* an antiparallel bilayer of WGe2N4 in AbBcBbA CbBaBbC stacking, sites lettered from the bottom, anions in capitals: rev-vdW-DF2 with spin-orbit coupling (remark: not checked against measurements) valence band maximum relative to the vacuum above (at 0.09 of the way from Γ to K) -5.486 eV, share of the valence band maximum on layer 1 from the bottom 50 %, share of the valence band maximum on layer 2 from the bottom 50 %, conduction band minimum relative to the vacuum above (at K) -4.282 eV, share of the conduction band minimum on layer 1 from the bottom 50 %, share of the conduction band minimum on layer 2 from the bottom 50 %